RbPb2UBr8 [P2/m] was studied in r²SCAN+U, where its U 5f orbital occupancy per atom equals 3.2, its centroid of the occupied U 5f PDOS (E_VBM = 0) equals -0.26 eV, its Br 4p orbital occupancy per atom equals 5.4 and its centroid of the occupied Br 4p PDOS (E_VBM = 0) equals -3.20 eV.
Within DFT-r2SCAN, HfTa5Mn4 [P4/mmm] is found to have a mean net atomic charge of Hf from Bader analysis of 0.76 e, a mean net atomic charge of Ta from Bader analysis of 0.44 e and a mean net atomic charge of Mn from Bader analysis of -0.74 e.
Ti2Ga [P63/mmc] was studied in DFT-r2SCAN, where its volume dependence of the magnetic moment, ∂ln m/∂ln V equals 3.34 and its incompressibility K equals 118 GPa.
Within GW (G0W0@r²SCAN), α'-Sr2SiO4 [Pnma] is found to have a theoretical Eg of 7.4 eV.